Computed values

crystal	space group	system	theory	remark	result
MoS2 (molybdenum(IV) sulfide)	-	2D form, +0.8% uniaxial strain in its plane, at right angles to a shortest lattice vector	SevenNet-l3i5 (machine-learned potential)	-	strain-induced change in total energy 0.531 meV/atom; uniaxial stress as force per unit width (positive for tension) 0.729 N/m
La2YAl3O9	Cmmm	+3.6% biaxial strain in the (001) plane	PBE	-	strain-induced change in total energy 28.63 meV/atom; average in-plane stress (σ_xx + σ_yy)/2 (tensile > 0) 11.32 GPa
Sc2RuBiO6	R3	+0.75% biaxial strain in the (0001) plane	MACE-MPA-0 (machine-learned potential)	-	strain-induced change in total energy 0.825 meV/atom; average in-plane stress (σ_xx + σ_yy)/2 (tensile > 0) 1.382 GPa
ScCu2GaO4	P-3m1	+3% biaxial strain in the (0001) plane	MACE-MPA-0 (machine-learned potential)	-	strain-induced change in total energy 15.13 meV/atom; average in-plane stress (σ_xx + σ_yy)/2 (tensile > 0) 6.381 GPa
SrCaTi2O6	Cmcm	-1.5% biaxial strain in the (010) plane	rigid-ion Morse (force field)	-	strain-induced change in total energy 4.138 meV/atom; average in-plane stress (σ_xx + σ_yy)/2 (tensile > 0) -3.792 GPa
WMoS2Te2	P3m1	+1.5% biaxial strain in the (0001) plane	PBE+D3(BJ)	-	strain-induced change in total energy 5.830 meV/atom; average in-plane stress (σ_xx + σ_yy)/2 (tensile > 0) 3.045 GPa
alpha-quartz SiO2	P3221	+1% biaxial strain in the (0001) plane	WC	-	strain-induced change in total energy 0.527 meV/atom; average in-plane stress (σ_xx + σ_yy)/2 (tensile > 0) 0.720 GPa
In2Ga2N3As	Pmm2	+1.5% biaxial strain in the (100) plane, other dimensions held	MACE-MPA-0 (machine-learned potential)	-	strain-induced change in total energy 4.963 meV/atom; average in-plane stress (σ_xx + σ_yy)/2 (tensile > 0) 3.155 GPa
GaAl6P7	Cm	-3% biaxial strain in the (010) plane	GFN1-xTB (tight binding)	-	strain-induced change in total energy 17.63 meV/atom; average in-plane stress (σ_xx + σ_yy)/2 (tensile > 0) -4.501 GPa
Pb6SeTe5	P-3m1	-1% uniaxial strain along [11-20]	PBEsol	-	strain-induced change in total energy 0.494 meV/atom; σ_uniaxial (tensile > 0) -0.487 GPa
ZrPCl	P3m1	+2.4% biaxial strain in the (0001) plane, other dimensions held	r2SCAN+rVV10	-	strain-induced change in total energy 10.34 meV/atom; average in-plane stress (σ_xx + σ_yy)/2 (tensile > 0) 2.866 GPa
ThGeO4 (thorium orthogermanate)	I4_1/a	-1.5% biaxial strain in the (001) plane	PBEsol	-	strain-induced change in total energy 5.545 meV/atom; average in-plane stress (σ_xx + σ_yy)/2 (tensile > 0) -4.743 GPa
NbW3CN3	Cm	-1.5% biaxial strain in the (001) plane	MACE-MPA-0 (machine-learned potential)	-	strain-induced change in total energy 10.21 meV/atom; average in-plane stress (σ_xx + σ_yy)/2 (tensile > 0) -10.80 GPa
MnZnTe2	R-3m	+0.8% uniaxial strain along [0001]	CHGNet 0.3.0 (machine-learned potential)	-	strain-induced change in total energy 0.129 meV/atom; σ_uniaxial (tensile > 0) 0.220 GPa
TiO2	P3221	+1.6% uniaxial strain along [1-100], other dimensions held	PET-MAD-S 1.6 (machine-learned potential)	-	strain-induced change in total energy 1.462 meV/atom; σ_uniaxial (tensile > 0) 1.494 GPa
MnFe2	Fmmm	+1.6% biaxial strain in the (010) plane, other dimensions held	PBE	doubtful	strain-induced change in total energy 8.446 meV/atom
Zn2NCl	R3m	+1% biaxial strain in the (0001) plane	PBE+D3	-	strain-induced change in total energy 1.994 meV/atom; average in-plane stress (σ_xx + σ_yy)/2 (tensile > 0) 1.872 GPa
Sb2S3	-	sheet, -1.6% uniaxial strain along a shortest lattice vector	PBE+D4	-	strain-induced change in total energy 1.613 meV/atom; uniaxial stress as force per unit width (positive for tension) -1.257 N/m
MnCo4Ni3	P-4m2	+3% biaxial strain in the (100) plane	MEAM (force field)	-	strain-induced change in total energy 14.19 meV/atom; average in-plane stress (σ_xx + σ_yy)/2 (tensile > 0) 6.489 GPa
VCrSe2	C2/m	+2.4% uniaxial strain along [010]	PET-OMat-S (machine-learned potential)	doubtful	strain-induced change in total energy 2.500 meV/atom; σ_uniaxial (tensile > 0) 1.840 GPa
Ga3AlP3As	Cm	-3% uniaxial strain along [010]	MACE-MPA-0 (machine-learned potential)	-	strain-induced change in total energy 7.128 meV/atom; σ_uniaxial (tensile > 0) -3.541 GPa
Cs2PbSnBr6	Fm-3m	-0.8% uniaxial strain along [001]	MACE-MPA-0+D3(BJ) (machine-learned potential)	-	strain-induced change in total energy 0.369 meV/atom; σ_uniaxial (tensile > 0) -0.369 GPa
Ga4TeSe2S	R3m	-1.2% biaxial strain in the (0001) plane	CHGNet 0.3.0+D3(BJ) (machine-learned potential)	-	strain-induced change in total energy 1.867 meV/atom; average in-plane stress (σ_xx + σ_yy)/2 (tensile > 0) -0.986 GPa
TaNbVN3	P3m1	+3% uniaxial strain along [0001]	PET-OMat-S (machine-learned potential)	-	strain-induced change in total energy 18.09 meV/atom; σ_uniaxial (tensile > 0) 18.42 GPa